Simulation summary

* Cs₂PbGeBr₆ [I4/mmm], chlorine incorporated on the bromine sublattice, 1 in every 18 substituted: rev-vdW-DF2 (remark: doubtful: it includes the strain energy of another functional's geometry) substitution energy -0.21 eV